crystal, symmetry, case, functional, remark, result
trigonal Mo1 Se6 Te2 W3, P3m1, (0001) plane strained biaxially by -1.5%, PBE+D3(BJ), -, strain perpendicular to the (0001) plane 0.615 %
orthorhombic Sn5ZnO6 (tin zinc oxide), Pmm2, "+2% [010] uniaxial strain, lateral dimensions fixed", PBE+D3(BJ), -, direction-averaged hole mass mh (harmonic mean) 1.020 mₑ; ΔE vs. the undeformed cell 1.662 meV/atom; axial stress under uniaxial loading (tensile positive) 1.697 GPa
orthorhombic Ge1 Na2 O3, Cmc21, -, PBEsol, -, electron effective mass m* 0.42 mₑ
trigonal Mn-Ru-Co-Pb compound MnRuCo2Pb2, P-3m1, -, PET-OMat-S (machine-learned potential), -, atomic volume 15.9 Å³ per atom
Cl1 P1 W1, -, "2D form, under an in-plane biaxial strain of +4%", PBEsol, doubtful, EA 5.54 eV
orthorhombic Sr-Ag compound SrAg2, Imma, (001) plane strained biaxially by +2%, SevenNet-l3i5 (machine-learned potential), -, ΔE vs. the undeformed cell 3.020 meV/atom; average of the two in-plane principal stresses (tension taken as positive) 0.880 GPa
tetragonal KMgAs (potassium magnesium arsenide), P4/nmm, (100) plane strained biaxially by -1.5%, PBE, -, lowest optical-branch frequency at the BZ center (negative for an imaginary mode) 99.70 cm-1
monoclinic InAl5N6 (indium aluminum nitride), Cm, (100) plane strained biaxially by -1.2%, PBEsol, -, electron effective mass m* 0.28 mₑ